DFT results

At the hybrid DFT (HSE06) level, a film, in (0001) orientation, of Au₈AgZn₆ (with a thickness of about 11 Å, orientation given in the ordered crystal's own axes) shows a density of states within about 0.2 eV of the Fermi energy of 0.252 states/eV per atom.
At the v2-sregTM level, the Cr₂Rh₃Zn(101) surface in P4/mmm (thickness t = 11.3 Å) (remark: doubtful) shows a density of states within about 0.2 eV of the Fermi energy of 0.939 states/eV per atom, a spin polarisation in the vicinity of the Fermi level of 43.41 % and a largest on-site spin moment of 2.569 μB.
At the DFT (PBEsol) level, the Mn₆Co₅Ni(001) surface in Immm (thickness t = 18.0 Å) shows a density of states within about 0.2 eV of the Fermi energy of 1.024 states/eV per atom, a spin polarisation in the vicinity of the Fermi level of 44.53 % and a largest on-site spin moment of 3.310 μB.
According to optB88-vdW, the LaAg₂Zn(10-10) surface in R-3m (thickness t = 7.9 Å) has a density of states within about 0.2 eV of the Fermi energy of 0.766 states/eV per atom.
At the r²SCAN+SOC level, the LaTaGe(100) surface in P4/nmm (thickness t = 8.1 Å) shows a density of states within about 0.2 eV of the Fermi energy of 0.715 states/eV per atom.
At the vdW-DF2 level, the CoCu₂Al₂(110) surface in I4mm (thickness t = 8.4 Å) shows a density of states within about 0.2 eV of the Fermi energy of 0.620 states/eV per atom, a spin polarisation in the vicinity of the Fermi level of -19.19 % and a largest on-site spin moment of 0.750 μB.
According to mBEEF, the (001) surface of Ba2CuO4 in I4/mmm (6.4 Å film) has a density of states within about 0.2 eV of the Fermi energy of 0.642 states/eV per atom.
According to hybrid DFT (HSE06), the (110) surface of RuRhAl2 in Fm-3m (4.2 Å film) (remark: doubtful) has a density of states within about 0.2 eV of the Fermi energy of 0.464 states/eV per atom.
According to vdW-DF3-opt2, the GaAl₂PAs₂(100) surface in Immm (thickness t = 7.2 Å) has a density of states within about 0.2 eV of the Fermi energy of 0.300 states/eV per atom.
At the hybrid DFT (HSE06) level, the Ir₃Co(100) surface in I4/mmm (thickness t = 7.5 Å) shows a density of states within about 0.2 eV of the Fermi energy of 0.556 states/eV per atom, a spin polarisation in the vicinity of the Fermi level of -20.99 % and a largest on-site spin moment of 2.390 μB.
According to r²SCAN+SOC, the In₂Se(0001) surface in P6₃/mmc (thickness t = 22.5 Å) has a density of states within about 0.2 eV of the Fermi energy of 0.255 states/eV per atom.
According to DFT (PBEsol), the Ru₂Si(100) surface in C2/m (thickness t = 9.7 Å) has a density of states within about 0.2 eV of the Fermi energy of 0.823 states/eV per atom.
At the MVS level, the (010) surface of Pd8AuSn2 in Immm (10.8 Å film) shows a density of states within about 0.2 eV of the Fermi energy of 0.413 states/eV per atom.
At the v2-sregTM level, LaPtBi in P6₃mc shows a density of states within about 0.2 eV of the Fermi energy of 0.274 states/eV per atom.
At the HISS level, Fe₄CoPt₃ in I4/mmm (remark: doubtful: the cells may be in different spin or electronic states, so their differences needn't come from the stated change) shows a density of states within about 0.2 eV of the Fermi energy of 0.312 states/eV per atom, a spin polarisation in the vicinity of the Fermi level of -36.51 % and a largest on-site spin moment of 3.432 μB.
According to DFT (PBEsol), Sc₃S₂ in R-3m has a density of states within about 0.2 eV of the Fermi energy of 0.956 states/eV per atom, a G_Hill of 47.96 GPa, a Young's modulus (Voigt–Reuss–Hill average) of 122.0 GPa, an elastic constant C11 of 160.6 GPa, an elastic constant C12 of 35.24 GPa and an elastic constant C13 of 64.36 GPa.